Relaxed structures from a DFT study of one Ar atom on free-standing monolayer 1H-MoSe2 with one Se vacancy in the upper face

They can include metastable forms, forms that only their symmetry keeps from distorting, and reference structures, such as a clean host or a free molecule. Many lattices were held, and may come from another functional. Learned potentials proposed many of the starting structures, and made any amorphous part.

A sheet (27 Mo and 53 Se atoms), relaxed in r2SCAN+rVV10:
80
Lattice="14.8841 8.5933 0 -14.8841 8.5933 0 0 0 17" pbc="T T F"
Se -0.001 0.001 6.75
Se -1.668 2.842 6.861
Se 1.667 2.842 6.862
Se -4.965 2.866 6.919
Se 4.965 2.867 6.919
Se -9.924 5.729 6.91
Se -6.615 5.731 6.932
Se -3.31 5.723 6.925
Se 0 5.727 6.91
Se 3.31 5.723 6.925
Se 6.616 5.731 6.932
Se 9.924 5.73 6.91
Se -11.59 8.617 6.862
Se -8.272 8.599 6.925
Se -4.961 8.593 6.94
Se -1.655 8.591 6.932
Se 1.655 8.591 6.932
Se 4.962 8.593 6.94
Se 8.273 8.599 6.925
Se 11.589 8.617 6.861
Se -6.613 11.457 6.932
Se -3.301 11.458 6.925
Se 0 11.453 6.919
Se 3.301 11.458 6.925
Se 6.613 11.457 6.932
Se -1.628 14.322 6.861
Se 1.627 14.321 6.861
Mo -1.569 0.907 8.464
Mo 1.569 0.906 8.464
Mo 0 3.772 8.524
Mo -11.618 6.708 8.524
Mo 11.618 6.708 8.524
Mo 0 15.375 8.464
Mo -6.614 3.818 8.587
Mo -3.294 3.795 8.567
Mo 3.294 3.795 8.567
Mo 6.614 3.819 8.587
Mo -8.281 6.689 8.581
Mo -4.958 6.677 8.593
Mo -1.652 6.67 8.58
Mo 1.652 6.67 8.581
Mo 4.959 6.677 8.593
Mo 8.281 6.689 8.58
Mo -9.95 9.549 8.567
Mo -6.622 9.549 8.593
Mo 0 9.549 8.587
Mo 6.623 9.549 8.593
Mo 9.951 9.549 8.566
Mo -3.303 9.553 8.593
Mo 3.303 9.553 8.593
Mo -4.951 12.421 8.58
Mo -1.64 12.436 8.566
Mo 1.64 12.436 8.566
Mo 4.951 12.42 8.58
Se -1.597 2.76 10.179
Se 1.596 2.76 10.179
Se -4.943 2.854 10.235
Se 4.944 2.855 10.235
Se -6.625 5.73 10.245
Se -3.294 5.699 10.239
Se 0 5.674 10.214
Se 3.294 5.7 10.239
Se 6.626 5.731 10.245
Se -9.97 5.756 10.214
Se 9.97 5.757 10.214
Se -11.696 8.596 10.179
Se -8.301 8.597 10.239
Se -1.65 8.583 10.245
Se 1.65 8.583 10.245
Se 8.301 8.597 10.239
Se 11.696 8.596 10.179
Se -6.608 11.466 10.245
Se -3.289 11.484 10.239
Se 0 11.478 10.234
Se 3.289 11.484 10.239
Se 6.609 11.466 10.245
Se -1.592 14.424 10.179
Se 1.592 14.424 10.179
Se -4.961 8.593 10.25
Se 4.961 8.593 10.25

A sheet (1 Ar, 27 Mo and 53 Se atoms), relaxed in r2SCAN+rVV10:
81
Lattice="14.8841 8.5933 0 -14.8841 8.5933 0 0 0 17" pbc="T T F"
Se 0 0 5.591
Se -1.668 2.843 5.704
Se 1.668 2.843 5.704
Se -11.588 8.616 5.705
Se 11.588 8.616 5.704
Se -1.628 14.321 5.704
Se 1.628 14.321 5.705
Se -4.965 2.867 5.762
Se 4.965 2.866 5.762
Se -9.924 5.73 5.755
Se -6.616 5.731 5.776
Se -3.31 5.724 5.77
Se 0 5.728 5.755
Se 3.31 5.724 5.77
Se 6.615 5.731 5.776
Se 9.924 5.729 5.755
Se -8.272 8.598 5.77
Se -4.962 8.593 5.784
Se -1.655 8.592 5.776
Se 1.655 8.592 5.776
Se 4.961 8.593 5.784
Se 8.272 8.598 5.77
Se -6.613 11.457 5.776
Se -3.302 11.458 5.77
Se 0 11.453 5.762
Se 3.302 11.458 5.77
Se 6.613 11.457 5.776
Mo -1.57 0.907 7.305
Mo 1.569 0.906 7.306
Mo 0 15.374 7.305
Mo -6.614 3.818 7.431
Mo -3.295 3.795 7.41
Mo 0 3.77 7.368
Mo 3.295 3.795 7.41
Mo 6.614 3.818 7.431
Mo -11.619 6.708 7.368
Mo -8.281 6.689 7.425
Mo -4.959 6.677 7.437
Mo -1.652 6.671 7.425
Mo 1.652 6.671 7.425
Mo 4.959 6.677 7.437
Mo 8.281 6.689 7.425
Mo 11.619 6.708 7.368
Mo -9.95 9.549 7.41
Mo -6.622 9.549 7.437
Mo 0 9.55 7.431
Mo 6.622 9.549 7.437
Mo 9.95 9.55 7.41
Mo -3.303 9.554 7.437
Mo 3.303 9.554 7.437
Mo -4.951 12.42 7.425
Mo -1.639 12.436 7.41
Mo 1.639 12.436 7.41
Mo 4.951 12.42 7.425
Se -1.597 2.759 9.022
Se 1.597 2.759 9.022
Se -11.696 8.597 9.023
Se 11.696 8.597 9.022
Se -1.591 14.424 9.022
Se 1.591 14.424 9.022
Se -4.943 2.854 9.079
Se 4.944 2.854 9.079
Se -6.626 5.73 9.089
Se -3.294 5.699 9.083
Se 0 5.673 9.058
Se 3.294 5.699 9.083
Se 6.626 5.73 9.089
Se -9.971 5.757 9.058
Se 9.971 5.757 9.058
Se -8.301 8.597 9.083
Se -4.961 8.593 9.094
Se -1.65 8.584 9.089
Se 1.65 8.584 9.089
Se 4.961 8.593 9.094
Se 8.302 8.597 9.083
Se -6.609 11.466 9.089
Se -3.288 11.484 9.083
Se 0 11.478 9.079
Se 3.288 11.484 9.083
Se 6.609 11.466 9.089
Ar -0.005 0.015 11.409

A sheet (1 Ar, 27 Mo and 53 Se atoms), relaxed in r2SCAN+rVV10:
81
Lattice="14.8841 8.5933 0 -14.8841 8.5933 0 0 0 17" pbc="T T F"
Ar -0.06 15.198 5.101
Se 0.001 0 8.4
Se -1.667 2.84 8.512
Se 1.669 2.841 8.511
Se -11.588 8.616 8.51
Se 11.59 8.615 8.511
Se -1.628 14.319 8.513
Se 1.628 14.32 8.511
Se -4.964 2.865 8.568
Se -9.923 5.728 8.558
Se -6.615 5.73 8.58
Se -3.309 5.722 8.574
Se 0.001 5.727 8.559
Se 3.311 5.722 8.574
Se 6.617 5.73 8.581
Se -8.271 8.597 8.574
Se -4.96 8.592 8.589
Se -1.655 8.591 8.581
Se 1.656 8.591 8.581
Se 4.962 8.592 8.589
Se 8.273 8.597 8.574
Se -9.918 11.459 8.568
Se -6.612 11.456 8.581
Se -3.3 11.457 8.575
Se 0.001 11.453 8.569
Se 3.302 11.457 8.574
Se 6.614 11.456 8.58
Se -4.959 14.322 8.56
Mo -13.313 9.497 10.114
Mo 13.315 9.497 10.114
Mo 0 15.374 10.113
Mo -6.613 3.817 10.236
Mo -3.294 3.794 10.216
Mo 0.001 3.772 10.174
Mo 3.295 3.794 10.216
Mo 6.615 3.817 10.236
Mo -11.617 6.707 10.173
Mo -8.28 6.688 10.229
Mo -4.958 6.676 10.241
Mo -1.651 6.669 10.23
Mo 1.653 6.669 10.23
Mo 4.96 6.676 10.241
Mo 8.282 6.688 10.23
Mo 11.618 6.707 10.175
Mo -9.949 9.547 10.215
Mo -6.621 9.548 10.241
Mo 0.001 9.548 10.237
Mo 6.623 9.548 10.241
Mo 9.951 9.547 10.216
Mo -3.302 9.553 10.242
Mo 3.304 9.553 10.242
Mo -4.95 12.419 10.23
Mo -1.639 12.434 10.217
Mo 1.641 12.435 10.217
Mo 4.952 12.419 10.229
Se -1.596 2.759 11.828
Se 1.598 2.759 11.828
Se -11.693 8.594 11.828
Se 11.695 8.595 11.829
Se -1.591 14.423 11.829
Se 1.593 14.423 11.828
Se -4.943 2.853 11.884
Se -6.625 5.729 11.893
Se -3.294 5.699 11.888
Se 0.001 5.673 11.864
Se 3.296 5.699 11.888
Se 6.626 5.729 11.894
Se -9.969 5.755 11.862
Se 9.971 5.755 11.863
Se -8.3 8.595 11.888
Se -4.961 8.592 11.899
Se -1.649 8.582 11.894
Se 1.651 8.582 11.894
Se 4.962 8.592 11.899
Se 8.301 8.595 11.888
Se -9.939 11.446 11.883
Se -6.608 11.465 11.894
Se -3.288 11.482 11.89
Se 0.001 11.476 11.885
Se 3.29 11.482 11.889
Se 6.609 11.465 11.893
